Calculated properties

formula & space group & system & functional & energy relative to the unstrained structure [meV atom⁻¹] & mean biaxial stress (tension positive) [GPa] \\
\hline
HSbS2 & C2/m & +0.8% biaxial strain in the (010) plane & PBEsol+D3(BJ) & 0.496 & 0.508 \\